DFT results

| Formula | Symmetry | System | Theory | Remark | Highest zone-center phonon frequency [cm⁻¹] |
|---|---|---|---|---|---|
| MgAlPO5 | P21/c | +3.38% shear strain between [010] and [001] | PET-OMat-S (machine-learned potential) | without LO-TO splitting | 1140 |
| hexagonal tungsten mononitride | P-6m2 | -0.5% uniaxial strain along [1-100] | PET-OMat-S (machine-learned potential) | without LO-TO splitting | 391 |